{"compound": "CmCu2P2", "space_group": "P-3m1", "method": "r2SCAN", "interband ε2 (3 eV)": 10, "interband ε2 (5 eV)": 9.1}